Simulation summary

Task: estimate the r2SCAN on r2SCAN+rVV10 geometries result for a C atom (bonded to 3 H and N; C-N 1.50 Å) of intact adsorbed Hf(NEtMe)4 on dried amorphous SiO₂ substrate with exposed, strained silicon sites and 1.4 × 10¹⁴ free OH groups per cm² (adsorption density 0.69 nm⁻²) (remark: one small patch, and a learned potential made the glass; the surface is metastable, as it has a lower form; at best metastable, as a reacted form is lower).
Answer: Bader effective charge of carbon in the ground state 0.21 e, Bader charge of C with the core hole (hole charge included) -0.83 e and extra electrons in the adsorbate's Bader volumes with the core hole relative to the ground state (overestimate of charge transfer) 0.11